First-principles data

Q: What does LDA give for WC-type NbN [P-6m2] (remark: doubtful: it includes the strain energy of another functional's geometry)?
A: The energy relative to the rock-salt phase is -200.5 meV/atom.

Q: What does GGA-PBE give for orthorhombic GeS [Pnma] (remark: doubtful: it includes the strain energy of another functional's geometry)?
A: The energy relative to the rock-salt phase is -56.63 meV/atom.

Task: estimate the r²SCAN result for zinc-blende hafnium nitride (remark: doubtful: it includes the strain energy of another functional's geometry).
Answer: energy relative to the rock-salt phase 258.8 meV/atom

Q: What does SevenNet-0 (machine-learned potential) give for MgO [F-43m]?
A: The energy relative to the rock-salt phase is 95.74 meV/atom.

Q: What does LDA give for scandium nitride [P63/mmc, hexagonal] (started as NiAs type) (remark: doubtful: it includes the strain energy of another functional's geometry)?
A: The energy relative to the rock-salt phase is 360.1 meV/atom.

Q: What does PBE0 give for germanium telluride [F-43m, cubic] (remark: doubtful: it includes the strain energy of another functional's geometry)?
A: The energy relative to the rock-salt phase is 276.9 meV/atom.

Q: What does GGA-PBE give for samarium monotelluride [P63/mmc, hexagonal] (started as wurtzite) (remark: doubtful: it includes the strain energy of another functional's geometry)?
A: The energy relative to the rock-salt phase is 165.4 meV/atom.

Q: What does r²SCAN+D3(BJ)+SOC give for CsCl-type AgBr [Pm-3m]?
A: The energy relative to the rock-salt phase is 167.8 meV/atom.

Task: estimate the GGA-PBE result for rubidium bromide [F-43m, cubic] (remark: doubtful: it includes the strain energy of another functional's geometry).
Answer: energy relative to the rock-salt phase 89.08 meV/atom

Q: What does vdW-DF-cx give for barium sulfide [Pm-3m, cubic]?
A: The energy relative to the rock-salt phase is 137.0 meV/atom.

Task: estimate the r²SCAN result for lithium chloride [P63/mmc, hexagonal].
Answer: energy relative to the rock-salt phase 121.5 meV/atom

Task: estimate the LDA result for CaTe [Pm-3m].
Answer: energy relative to the rock-salt phase 296.4 meV/atom

Q: What does rev-vdW-DF2 give for zinc-blende lead selenide?
A: The energy relative to the rock-salt phase is 275.5 meV/atom.

Q: What does TPSS give for wurtzite MgS [P63mc] (started as wurtzite) (remark: doubtful: it includes the strain energy of another functional's geometry)?
A: The energy relative to the rock-salt phase is 66.99 meV/atom.

Q: What does PBE+D3(BJ) give for silver chloride [P63mc, hexagonal]?
A: The energy relative to the rock-salt phase is 64.33 meV/atom.